DFT results

3C-CSi, W substitutional on Si, 3C, charge state 0, total spin 1, close to Td by DD-PBE0 on HSE06 geometries => net spin magnetization summed over all C sites 0.29 electrons, net spin magnetization summed over all Si sites 0.33 electrons, net spin magnetization summed over all W sites 1.38 electrons